{"formula": "CuRu₂(P₂O₇)₂", "sg": "No. 2", "xc": "r2SCAN meta-GGA", "mean atoms-in-molecules (AIM) basin volume for Cu [Å3]": 16.6, "mean atoms-in-molecules (AIM) basin volume for Ru [Å3]": 11.4, "mean atoms-in-molecules (AIM) basin volume for P [Å3]": 2.8, "mean atoms-in-molecules (AIM) basin volume for O [Å3]": 14.5}